Computed values

Calculations on Sc$_3$AgC in R-3c, No. 167 with DFT (r2SCAN) yield a wavelength of the dip in R(λ) of 740 nm and a reflectance at the dip minimum of 36 %.

Calculations on Ru$_5$PtGa$_6$ in Immm, No. 71 with DFT (r2SCAN) yield an elastic constant C$_{11}$ of 365 GPa, an elastic constant C$_{12}$ of 156 GPa, an elastic constant C$_{13}$ of 152 GPa, an elastic constant C$_{22}$ of 354 GPa, an elastic constant C$_{23}$ of 156 GPa and an elastic constant C$_{33}$ of 359 GPa.